Calculated properties

monoclinic ZrO2 [No. 14], Se_O center, charge -1, spin 1/2, on the O site with 3 Zr at a mean 2.09 Å, about C1 symmetry, nucleus: Zr with 6 O at 2.14 to 2.27 Å and 1 Se at 2.49 Å, with the most spin | r2SCAN on HSE06 geometries (remark: hardly checked against measurements for such a metal; much of the isotropic part may be the PAW potential's error; the isotropic part is numerically unsure by about 3 MHz; the orbital term is left out, and may be large; the isotropic part lacks core polarization; in a test radical the isotropic part was over 25% off the all-electron value) | ⁹¹Zr Fermi contact term A_iso: 46.7 MHz